Q: What does r2SCAN+rVV10 give for ZrCCl₈ (space group P1̄) (anion: Cl)?
A: The ΔE_rxn for hydrolytic decomposition yielding HCl is -0.98 eV per H₂O.

Task: estimate the r2SCAN+rVV10 result for TaMoCl₇ (space group P4₂/mmc) (anion: Cl).
Answer: ΔE_rxn for hydrolytic decomposition yielding HCl -0.42 eV per H₂O

Task: estimate the r2SCAN+D4 result for Hg₃Al₂Cl₈ (space group P1̄) (anion: Cl).
Answer: ΔE_rxn for hydrolytic decomposition yielding HCl -0.53 eV per H₂O

Q: What does r2SCAN+rVV10 give for NaSrGdCl₆ (space group P3)?
A: The ΔE_rxn for hydrolytic decomposition yielding HCl is -0.05 eV per H₂O.